DFT results

With HISS, we obtain for Lu substituting for Hf in monoclinic hafnium oxide (spin magnetic moments of 1 and 0 μB in charge states 0 and -1, respectively) (remark: the same atoms are lower as another defect) a mass-weighted displacement ΔQ between charge states 0 and -1 of 3.41 amu^½ Å and a largest shift in atomic position between the relaxed 0 and -1 charge states of 0.17 Å.